## ScNbGe, film with its surfaces parallel to the (001) planes, thickness t ≈ 7 Å (ordered-cell indices), Sb substitution at the outermost Sc sites
DFT-PBEsol results
mean nearest-neighbour distance: 2.753 Å
geometric thickness (center to center of the outermost atoms): 4.766 Å
separation between a replacement atom and the closest atom in the rest of the thin film: 2.760 Å